At the PBEsol+D3(BJ) level, CdO8Sn3Zn [Cm, #8] (+1% uniaxial strain along [010]) shows a calculated band gap of 1.14 eV.
According to r2SCAN+rVV10, CoNi2Pt [F222, #22] has a density of states within about 0.4 eV of the Fermi level of 0.949 states/eV per atom, a spin polarisation near the Fermi level of -69.64 % and a largest spin moment on one atom of 2.059 μB.
According to PBEsol+D3(BJ), InGaAlAs3 [P3m1] (+3% uniaxial strain along [0001]) (remark: doubtful: the gap is so narrow that the bands may be crossed or inverted) has a calculated band gap of 0.14 eV.
At the DD-PBE0 level, GeSiS2Se2 [C2] shows a calculated band gap of 3.05 eV.
According to DFT-r2SCAN, CoGe2Pt7 [Cm, #8] has a magnetic moment of 0.24 μB per atom.
According to PET-OMAD-S (machine-learned potential), Pt4SiSn3Ti4 [P-43m, #215] has a volume of 18.7 Å³ per atom.
At the DFT-PBEsol level, AlGa4InSb6 [P3m1, #156] shows a formation energy of -0.09 eV per atom.
At the rev-vdW-DF2 level, Ca2CuIn [P4/mmm, #123] (on the lattice of Ca2AgIn) shows a density of states within about 0.2 eV of the Fermi level of 0.712 states/eV per atom.
According to DFT-r2SCAN, KIrSe2 [P-3m1] has a lowest optical phonon at the zone centre (negative if imaginary) of 99.54 cm⁻¹, a mean electronic relative permittivity of 8.771 and a long-wavelength refractive index (mean over directions) of 2.962.
According to PET-MAD-S 1.6 (machine-learned potential), Au2Cs2Se3TeZn2 [Cm, #8] has a transverse speed of sound in a polycrystal of 1.229 km/s and an elastic Debye temperature of 130.4 K.
According to DFT-PBEsol, PbSSeSn [R3m, #160] (+2.4% biaxial strain in the (0001) plane) has a lowest optical phonon at the zone centre (negative if imaginary) of -27.77 cm⁻¹.
According to vdW-DF2, Ag2CaSe2 [P-3m1, #164] has an electron effective mass of 0.08 electron masses.